Computed values

- ZrZn3 (space group Pm-3m), Ta substituting for Zr, 1 in 8: HSEsol electronic DOS in a window of about ±0.4 eV centered on the Fermi energy 0.491 states/eV per atom
- Ag2Cu (space group P4/mmm), neutral He interstitial, 24-atom cell: HSE06 electronic DOS in a window of about ±0.4 eV centered on the Fermi energy 0.205 states/eV per atom
- CrMnNi4 (space group Amm2): BEEF-vdW (remark: doubtful) electronic DOS in a window of about ±0.4 eV centered on the Fermi energy 1.333 states/eV per atom, spin polarisation in the vicinity of the Fermi level -2.91 %, largest on-site spin moment 2.165 μB
- Zr4C2SbS (space group P-6m2), Sc(Zr) defect (site 1 of 2), 1 in 16: MS-B86bl electronic DOS in a window of about ±0.4 eV centered on the Fermi energy 0.379 states/eV per atom
- Fe5CoNi2 (space group P1), close pair: HSE06 electronic DOS in a window of about ±0.4 eV centered on the Fermi energy 0.308 states/eV per atom, spin polarisation in the vicinity of the Fermi level -31.64 %, total spin magnetic moment of the cell 36.63 μB, largest on-site spin moment 3.151 μB
- η2-AlCu (space group C2/m), Cd(Al) defect (next to 5 Al and 6 Cu), 1 in 15: HSE06 electronic DOS in a window of about ±0.4 eV centered on the Fermi energy 0.164 states/eV per atom
- FeIr3 (space group Pm-3m), Sn(Fe) defect, 1 in 8: PBEsol (remark: doubtful: differences from other cells or methods may come from unequal k-meshes, smearings or other settings) electronic DOS in a window of about ±0.4 eV centered on the Fermi energy 1.136 states/eV per atom, spin polarisation in the vicinity of the Fermi level 9.06 %, total spin magnetic moment of the cell 2.05 μB, largest on-site spin moment 2.400 μB
- Fe8Pt (space group I4/mmm), neutral Pt(Fe) defect (next to 12 Fe and 2 Pt), 27-atom cell: AM05 electronic DOS in a window of about ±0.4 eV centered on the Fermi energy 0.835 states/eV per atom, spin polarisation in the vicinity of the Fermi level -22.17 %, total spin magnetic moment of the cell 62.56 μB, largest on-site spin moment 2.713 μB
- Ti3Ag2 (space group I4/mmm), Zn substituting for Ag, 1 in 18: r²SCAN+SOC (remark: doubtful: the cells may differ in a second way, such as a distortion that only some of them made, so their differences needn't come from the stated change) electronic DOS in a window of about ±0.4 eV centered on the Fermi energy 0.998 states/eV per atom
- TaSnSe2 (space group P63/mmc): r²SCAN+SOC (remark: doubtful) electronic DOS in a window of about ±0.4 eV centered on the Fermi energy 0.378 states/eV per atom
- Mg5Sc6Al (space group Cmmm), neutral V(Sc) defect (next to 2 Al, 6 Mg and 6 Sc), 36-atom cell: HSE12s electronic DOS in a window of about ±0.4 eV centered on the Fermi energy 0.747 states/eV per atom
- TaPd12Sn3 (space group P4/mmm), Al(Sn) defect (site 2 of 2), 1 in 6: r2SCAN electronic DOS in a window of about ±0.4 eV centered on the Fermi energy 0.223 states/eV per atom